The (100) surface of Ca3RhCu (Pmmn) (12.6 Å film) was studied in HISS (remark: doubtful: it includes the strain energy of another functional's geometry), where its E<sub>surf</sub> equals 0.78 J/m².
The (110) facet of Sc-Hf-Ir-Cu compound ScHfIrCu (F-43m, no. 216) (6.8 Å thick film) was studied in DFT-HSE06 (remark: doubtful: it includes the strain energy of another functional's geometry), where its E<sub>surf</sub> equals 1.63 J/m².
Within MACE-MPA-0 (machine-learned potential), the (100) facet of potassium indium bromide K<sub>3</sub>InBr<sub>4</sub> (I4/mmm, no. 139) (6.5 Å thick film) is found to have an E<sub>surf</sub> of 0.09 J/m².
The (101) surface of Mg3PtAu2 (P4/mmm) (12.1 Å film) was studied in DFT-PBEsol, where its E<sub>surf</sub> equals 1.34 J/m².